Simulation summary

Pt2GeSi (Pmma), (100) surface, 9.9 Å film | PET-OMAD-S (machine-learned potential) | specific surface energy 0.70 J m⁻²
TiHfSi2 (010) surface (P2_1/m), t_film = 7.4 Å | PBEsol (remark: doubtful: it includes the strain energy of another functional's geometry) | specific surface energy 2.10 J m⁻²
RbCsCl2 (10-10) surface (P-3m1), t_film = 12.0 Å | PBE (remark: doubtful: it includes the strain energy of another functional's geometry) | specific surface energy 0.16 J m⁻²
MoGeSi (110) surface (I4mm), t_film = 11.6 Å | PBE | specific surface energy 1.91 J m⁻²
MoHfP (10-10) surface (P-62m), t_film = 17.8 Å | PBEsol | specific surface energy 2.53 J m⁻²
CdCaF4 (101) surface (P4/mmm), t_film = 12.7 Å | WC (remark: doubtful: it includes the strain energy of another functional's geometry) | specific surface energy 0.42 J m⁻²
SnMgP2 (110) surface (I-42d), t_film = 4.2 Å | revTPSS (remark: doubtful: it includes the strain energy of another functional's geometry) | specific surface energy 0.59 J m⁻²
Zr2HfCN2 (010) surface (Immm), t_film = 9.2 Å | PBE | specific surface energy 1.45 J m⁻²
CaF2-type Al2Pt (111) surface, t_film = 6.8 Å | PBEsol | specific surface energy 1.33 J m⁻²
MoNb (100) surface (Cmmm), t_film = 9.6 Å | AM05 (remark: doubtful: it includes the strain energy of another functional's geometry) | specific surface energy 3.51 J m⁻²
AlSb (110) surface, t_film = 15.2 Å | r2SCAN (remark: doubtful: it includes the strain energy of another functional's geometry) | specific surface energy 0.66 J m⁻²
PtNiSi2 (Pmc21), (010) surface, 17.6 Å film | SevenNet-0 (machine-learned potential) | specific surface energy 1.62 J m⁻²
TiSe (Pnma), (100) surface, 6.4 Å film | LDA (remark: doubtful: it includes the strain energy of another functional's geometry) | specific surface energy 1.58 J m⁻²
Ni2GeSi (010) surface (P2_1/m), t_film = 5.1 Å | PBE | specific surface energy 1.53 J m⁻²
nisbite (NiSb2), (100) surface plane, t_film = 7.8 Å | LDA (remark: doubtful: it includes the strain energy of another functional's geometry) | specific surface energy 1.44 J m⁻²
HfSiC2 (11-20) surface (R3m), t_film = 8.2 Å | PET-MAD-S 1.6 (machine-learned potential) | specific surface energy 1.61 J m⁻²